Compound; Case; Functional; Remark; Result
bare (0001) face of beta-Si₃N₄; "Si atom (bonded to 3 H and Si; 2.1 Å above the adsorbate-free surface's top heavy atom) of intact adsorbed Si2H6, coverage 0.67 per nm²"; PBEsol ΔSCF on r2SCAN+rVV10 geometries; "not checked against measurements; the surface is metastable, as it has a lower form; at best metastable, as a reacted form is lower"; Si 2p3/2 XPS chemical shift referenced to the Si atom bonded to Si and 3 H in the free Si₂H₆ molecule 0.02 eV
hydroxylated rutile SnO2(110), with 4.7 terminal OH and 4.7 bridging OH per nm²; "Si atom (in SiH3; bonded to 3 H, and to O of the surface) of the adsorbed product of the step O-H* + SiH3(NiPr2) → O-SiH3* + HNiPr2, coverage 0.78 per nm²"; PBEsol ΔSCF on r2SCAN+rVV10 geometries; "not checked against measurements; the product may have lower forms"; Si 2p3/2 core-level shift with respect to gaseous SiH₃(NiPr₂) (its Si bound to 3 H and N) -0.43 eV
pristine molybdenum (110) substrate; Si atom (bonded to 3 O and C) of intact adsorbed SiPh(OMe)3, coverage 0.65 per nm²; PBEsol ΔSCF on r2SCAN+rVV10 geometries; not checked against measurements; core-level Si 2p3/2 binding-energy shift (relative to Si bonded to 3 O and C in gaseous SiPh(OMe)3, after adding the adsorbate-free surface's work function) 0.05 eV
hydrogen-passivated Ge(111) surface with one H per outermost Ge atom; "Si atom (in C3H9Si; bonded to 3 C, and to Ge of the surface) of the adsorbed product of the step Ge-H* + SiMe3(NMe2) → Ge-SiMe3* + HNMe2, coverage 0.80 per nm²"; HSE06 ΔSCF on r2SCAN+rVV10 geometries; "not checked against measurements; the product may have lower forms"; chemical shift of the silicon 2p3/2 binding energy relative to Si with one N and 3 C neighbours in N,N-dimethyltrimethylsilylamine vapour -1.32 eV